Calculated properties

Crystal & Case & Theory & Remark & Spin-up minus spin-down s-electron count in the atomic PAW sphere [electrons] & n_p↑ − n_p↓ within the atomic PAW sphere [electrons] \\
\hline
InGaZnO4 (amorphous, low density, 5.24 g/cm³) & O atom (neighbours Ga at 1.89 Å (which has 3 O), Ga at 1.97 Å (4 O), In at 2.12 Å (5 O); 2.36 Å from the defect) at an O vacancy (charge +1; the missing O was bonded to 2 In, 1 Ga and 1 Zn; nearest metals Ga at 1.8 Å, Zn at 2.3 Å, In at 2.4 Å, In at 3.1 Å and Ga at 3.7 Å) & HSE06 on r2SCAN geometries & a learned potential made the glass; this form is never the stable one in HSE06 & 0.012 & 0.052 \\